First-principles data

ferroelectric orthorhombic HfO₂, hafnium-site sodium (Na_Hf); r²SCAN with HSE06 band edges (remark: further charges may be stable); FWHM at 300 K of the luminescence from electron capture by a centre of charge -2 0.71 eV